C49 TiSi2 in Cmcm by DFT (LDA) (remark: doubtful: it includes the strain energy of another functional's geometry) → energy of formation -0.64 eV/atom; vs experiment: TiSi2 (Fddd): formation enthalpy = -42.9 kcal/mol (298 K)
LaBi2Pb in P4/mmm by DFT (PBEsol) → energy of formation -0.58 eV/atom
Hf2ZrTiS8, freestanding sheet by SevenNet-0 (machine-learned potential) → energy of formation -1.47 eV/atom
Al8P4SbAs3 in R3m by DFT (PBE) (remark: doubtful: it includes the strain energy of another functional's geometry) → energy of formation -0.48 eV/atom
In3Al3As5P in Cm by PET-OMAD-S (machine-learned potential) → energy of formation -0.31 eV/atom
Ta3Ge2Si4 in C222 by optB88-vdW → energy of formation -0.24 eV/atom
CdHgZn2S4 in R3m by MACE-MPA-0 (machine-learned potential) → energy of formation -0.57 eV/atom
SnGe3F8 in C2 by DFT (PBEsol) → energy of formation -2.13 eV/atom